Compound, Symmetry, Case, Theory, Remark, Result
NbPt₆Sn, #123, "neutral platinum-on-niobium antisite, 32-atom cell, chemical potentials of the pure elements", MS-B86bl, doubtful: it includes the strain energy of another functional's geometry, energy of formation 2.13 eV
HfZrSbAs, P-3m1, -, r2SCAN, -, length of lattice vector a 3.919 Å; cell parameter along the c axis 13.25 Å; mass density 8.789 g/cm3; average nearest-neighbor distance 2.737 Å; separation of the closest pair of atoms 2.668 Å
Ge₂MnRhSr, -, "film, in (100) orientation,, approx. thickness 8 Å, Cu instead of the outermost Mn", PBEsol, -, magnetic moment per atom 0.22 μB/atom
AuCu6Ga, P-6m2, "neutral Cu vacancy (site 1 of 2), 24-atom cell, from the pure elements", LDA, doubtful: it includes the strain energy of another functional's geometry, energy of formation 1.34 eV
Ga₂O₄Sn, #40, "chlorine substituting for oxygen (site 1 of 3), 1-in-24 replacement", PBEsol, -, calculated largest spacing between adjacent energy levels near the Fermi level 2.679 eV; calculated gap between the highest occupied and lowest unoccupied levels 0.000 eV
ClLiO₂, -, free-standing 2D crystal, LDA, -, VBM depth below vacuum 4.67 eV
double perovskite CoMoO₆Sr₂, #87, -, MS-PBEl, -, magnetic moment per atom 0.10 μB/atom
Fe₂ScV(110) surface, #123, thickness t = 10.3 Å, PBEsol, -, work function 4.12 eV
AlB2-type B₂Gd(112̄0) surface, -, thickness t = 8.2 Å, PBEsol+U, -, magnetic moment per atom 2.40 μB/atom
Pb₄S₃, #12, -, HSE06, -, average volume per atom 27.3 Å^3/atom
Co₄MoNbTi₆, #139, -, MACE-MPA-0 (machine-learned potential), -, polycrystalline transverse sound velocity 2.337 km/s; θ_D from the mean sound velocity 324.0 K
PtSnTe, Pca21, "(100) surface, 6.5 Å film", HSE06, doubtful, CBM depth below vacuum 4.26 eV
AgAlSe₄Si, #82, -, WC, -, CBM effective mass 0.19 mₑ
GaHfNi, #189, -, LDA, -, DOS within ~0.4 eV of E_F 0.419 states/eV per atom
La2W2O9, P-1, "Y substituting for W (6-fold site), 1 in 4", r2SCAN+rVV10, doubtful: it includes the strain energy of another functional's geometry, substitution energy 4.19 eV
Se₅Y₆Zn, #12, -, LDA, -, DOS within ~0.4 eV of E_F 0.403 states/eV per atom